Task: estimate the r2SCAN+U+rVV10 result for LaCuO3 (Pm-3m).
Answer: bulk modulus 198 GPa

Q: What does DFT-r2SCAN give for ZrGa2Al (I4/mmm)?
A: The bulk modulus is 108 GPa.

Q: What does DFT-r2SCAN give for tetragonal BaSe3 (barium triselenide) (P-42_1m)?
A: The bulk modulus is 33 GPa.

Task: estimate the DFT-r2SCAN result for monoclinic LuTa2C3 (C2/m).
Answer: bulk modulus 268 GPa

Q: What does r2SCAN+rVV10 give for triclinic Nb4Sb3Se4S4 (P-1)?
A: The bulk modulus is 35 GPa.

Task: estimate the DFT-r2SCAN result for rhombohedral Li7Ta7WO24 (R3).
Answer: bulk modulus 124 GPa

Task: estimate the DFT-r2SCAN result for Sc6SeS5 (C2/m).
Answer: bulk modulus 102 GPa

Task: estimate the DFT-r2SCAN result for monoclinic Ag7V8O24 (C2).
Answer: bulk modulus 42 GPa

Task: estimate the r2SCAN+rVV10 result for NaYAg2 (P4/nmm).
Answer: bulk modulus 26 GPa

Task: estimate the r2SCAN+D4 result for triclinic VMoO5(OH) (P-1).
Answer: bulk modulus 40 GPa

Task: estimate the DFT-r2SCAN result for hexagonal Sm3IrIn5 (P-62m).
Answer: bulk modulus 69 GPa

Task: estimate the r2SCAN+rVV10 result for rhombohedral K4AgBiTe (R3m).
Answer: bulk modulus 15 GPa

Q: What does DFT-r2SCAN give for orthorhombic CsLuHf2O6 (Pmm2)?
A: The bulk modulus is 46 GPa.

Q: What does r2SCAN+rVV10 give for monoclinic Pb4Pt3Sn5O24 (P2)?
A: The bulk modulus is 189 GPa.

Task: estimate the DFT-r2SCAN result for rhombohedral CsRa3TaO6 (R-3c).
Answer: bulk modulus 55 GPa

Q: What does DFT-r2SCAN give for V4C3N (R-3m)?
A: The bulk modulus is 322 GPa.

Task: estimate the DFT-r2SCAN result for tetragonal Zr2O3 (zirconium sesquioxide) (P-4m2).
Answer: bulk modulus 247 GPa

Q: What does r2SCAN+rVV10 give for LiInO2 (R-3m)?
A: The bulk modulus is 110 GPa.

Task: estimate the DFT (LDA) result for fergusonite YNbO4 (C2/c).
Answer: bulk modulus 170 GPa

Q: What does DFT-r2SCAN give for trigonal Hf3V6C8 (P-31m) (no spin)?
A: The bulk modulus is 236 GPa.

Q: What does r2SCAN+rVV10 give for trigonal In19Se18 (P-3m1)?
A: The bulk modulus is 15 GPa.

Q: What does r2SCAN+rVV10 give for orthorhombic Ca8O7(O2) (Immm)?
A: The bulk modulus is 114 GPa.

Q: What does DFT-r2SCAN give for tetragonal EuNi2As2 (P4/nmm)?
A: The bulk modulus is 112 GPa.

Q: What does DFT-r2SCAN give for Fe2CoB (Pnma)?
A: The bulk modulus is 207 GPa.